Calculated properties

amorphous Ga-Zn mixed oxide with a molar Ga-to-Zn ratio of 1:1, O atom (bonded to 3 Ga at 1.82 to 1.90 Å), pristine structure from quench run 2 by r²SCAN (remark: such values missed their lab check; a learned potential made the glass) → ¹⁷O C_Q 5.97 MHz, quadrupolar asymmetry 0.41
Si2N2O (Cmc21), Ti on Si's site, charge -2, spin 1, about C1 symmetry, nucleus: Si with 1 O at 1.64 Å and 3 N at 1.64 to 1.75 Å, 3.01 Å from the atom with the most spin by r2SCAN on HSE06 geometries (remark: this charge is never the stable one; the ground state is unsure; the isotropic part lacks core polarization) → isotropic hyperfine interaction with the ²⁹Si nucleus -16.2 MHz, anisotropic ²⁹Si hyperfine constant b (A∥ = a + 2b) -0.52 MHz
amorphous SiO₂ with 4.1×10¹⁴ OH/cm², reaction O-H* + Ru(PhEt)(Et-chd) → O-Ru(PhEt)(Et-chd·H)* (Ru(PhEt)(Et-chd) = (1-ethyl-1,4-cyclohexadiene)(ethylbenzene)ruthenium), 1.45 nm² periodic slab, gas held at 10 Pa by transition-state theory on rev-vdW-DF2//r2SCAN+rVV10 (remark: this method missed its lab check on sticking probabilities; a higher saddle may lie on the way; a lower path may exist; an approximate top, which may be no true saddle; one patch of a glass that a learned potential made; the adsorbed and transition states count from slightly different forms of the surface; the product can fall back, so it assumes a further step that takes 1 s; the slab has a lower form) → log₁₀ of the net reaction rate per surface site (s⁻¹) at 150 °C, side reactions ignored -2.4, log₁₀ of the net reaction rate per surface site (s⁻¹) at 250 °C, side reactions ignored -5.1, log₁₀ of the net reaction rate per surface site (s⁻¹) at 350 °C, side reactions ignored -6.9, log₁₀ of the net reaction rate per surface site (s⁻¹) at 450 °C, side reactions ignored -8.2
clean monoclinic HfO₂(001) surface, surface Hf atom (bonded to 4 O, and to O of the adsorbate; 0.8 Å below the adsorbate-free surface's top heavy atom) beside reacted MeOH (split into CH3O (on Hf) and H (on O)), areal coverage of 0.95 per square nanometer by r2SCAN ΔSCF on r2SCAN+rVV10 geometries (remark: its lab check passed, but had no case like this; the surface is metastable, as it has a lower form; other products may be lower; less sure for a transition metal in a compound) → ΔE_B(Hf 4f7/2) relative to the substrate line -0.35 eV, Hf 4f7/2 core-level shift excluding final-state screening, relative to the same line of the substrate -0.63 eV, final-state term of ΔE_B(Hf 4f7/2) relative to the substrate peak 0.28 eV
CH₃C adspecies on the Si-terminated (011) surface of IrSi (cell axes b < a < c) by r2SCAN+rVV10//rev-vdW-DF2 (remark: the same calculation in rev-vdW-DF2 missed its lab check) → formation energy relative to CH₄(g) and H₂(g) 2.36 eV
4H-SiC(112̄0), otherwise H-terminated, reaction H2O(g) → OH* + H* (dissociative adsorption; OH goes to the Si atom and H to the C atom) at two bonded surface atoms (bare Si and bare C), surface supercell of 1.07 nm² by r2SCAN+rVV10 → O-Si bond length of the newly formed bond in the product 1.66 Å, H-C bond length of the newly formed bond in the product 1.10 Å
isolated Ru adatom at the A-type step (square microfacet) of Ru(0001), with every third edge site occupied by Zn by RPBE (remark: the same calculation in r2SCAN+rVV10 missed its lab check on barriers; the adatom is metastable, as it's lower once it enters or rearranges the surface; the added element's arrangement is assumed) → upper-terrace diffusion barrier (hopping) 0.801 eV, ledge diffusion barrier, hopping at the foot of the step 1.476 eV, barrier for adatom descent by rolling over the step edge, from the upper-edge site 0.935 eV, excess energy of the hop-down transition state over the terrace-hop transition state 0.436 eV, descent saddle-point energy for the exchange mechanism, relative to the upper-edge adsorption site 0.494 eV, Ehrlich-Schwoebel (ES) barrier, exchange mechanism, as descent saddle minus terrace saddle -0.005 eV
the aqueous equilibrium [MoO4]²⁻ + HF ⇌ [MoO3F(OH)]²⁻ by ωB97M-V/SMD//B3LYP-D4 with no outer waters (remark: not checked against measurements, and ωB97M-V/SMD's mean absolute error on binding constants is 8.1 log units) → common logarithm of the reaction equilibrium constant at 25 °C 2.0, standard-state reaction Gibbs free energy (25 °C) -11.5 kJ/mol
a-Si₃N₄ with 4.3 NH₂/nm² and 4.3 NH/nm², reaction Ru(chd)(CO)3 → RuC9H8O3(NH2)* (in which the surface's Si-N bond parts, with what it took from the surface in brackets; Ru(chd)(CO)3 = tricarbonyl(1,3-cyclohexadiene)ruthenium) at a full inhibitor layer of acetylacetone (enol) (bound by Hacac + NH2* → C5H7O2* + NH3; 3.4 per nm²), less one molecule per cell,, 1.16 nm² periodic slab, gas held at 10 Pa by transition-state theory on HSE06-D3(BJ)//r2SCAN+rVV10 (remark: not checked against measurements; a lower path may exist; its edge-sharing tetrahedra may be unusually reactive; one patch of a glass that a learned potential made; the slab has a lower form; with estimated vibrations) → log10(k/s⁻¹) from the adsorbed state at 250 °C -7.0
hydrogen at an interstitial site near the junction of orthorhombic-phase Hf₀.₅Zr₀.₅O₂(100) and amorphous SiO₂, depth of 2.7 Å in amorphous SiO₂ from interface 2, 1 O neighbor(s) in charge state +1, 1 Si and 1 Zr neighbor(s) in charge state -1 by HSE06 (remark: one site in one model; its depth differs with its charge; this method missed its lab check; includes rebonding) → mass-weighted atomic displacement on charge capture or emission, ΔQ (+1/-1) 10.3 amu^½ Å
HCHO/RuAl(100) (Al-terminated) by RPBE//rev-vdW-DF2 (remark: the same calculation in rev-vdW-DF2 missed its lab check on binding energies) → adsorption Gibbs free energy ΔG_ads(T, p) at T = 200 °C and p = 10 Pa, harmonic approximation -0.17 eV, adsorption Gibbs free energy ΔG_ads(T, p) at T = 300 °C and p = 10 Pa, harmonic approximation 0.09 eV, adsorption Gibbs free energy ΔG_ads(T, p) at T = 400 °C and p = 10 Pa, harmonic approximation 0.33 eV
HZO (Pc), pair made of an O-site vacancy and the H interstitial (V_O–Hᵢ), polar orthorhombic phase, Hf and Zr in alternate (001) planes, charge -3, at a 3-fold site of O, C1 symmetry, local vibrational mode: the 3rd highest of 3 by r²SCAN (remark: may lie within the host's longitudinal optical band) → fraction of the mode's kinetic energy localized on the defect's H atom 0.87
MoOCl on the Mo/Si-terminated (110) surface of tetragonal MoSi₂ by RPBE//rev-vdW-DF2 (remark: the same calculation in rev-vdW-DF2 missed its lab check) → adsorption energy E_ads (negative = bound) -4.10 eV, energy of formation from Mo(s), HCl(g), H₂O(g) and H₂(g) -1.35 eV
gaseous GeClBr3, name: tribromochlorogermane by ωB97M-V//ωB97X-D3(BJ) → E(cation//cation) − E(cation//neutral) -0.67 eV, E(anion, optimized) − E(anion, neutral geometry) -1.05 eV
W (Im-3m), step along [1-11] on the (110) surface, unreconstructed, one layer high, from the vicinal (5 4 -1) surface with terraces 11.6 Å wide, for the W atom with 12 neighbours within 3.28 Å by GGA-PBEsol → displacement u_⊥ from the bulk lattice site (normal to the vicinal plane, positive outwards) 0.06 Å, average relative bond-length change Δd/d_bulk -0.2 %, occupied d-band center relative to the Fermi level -2.61 eV
reaction Mo(PhEt)2* + O* → Mo(cyclo[C(CHCH3)CHCHCHCHCH])(PhEt)* + OH* on Mo(110) precovered with 9.1 O per nm², 1.75 nm² cell, PhEt: ethylbenzene by rev-vdW-DF2 (remark: this method missed its lab check on clean surfaces' barriers; it binds differently on the clean surface; the clean surface's cell may differ in width) → ΔE_a,app (covered − clean), with gas-phase reference states 1.65 eV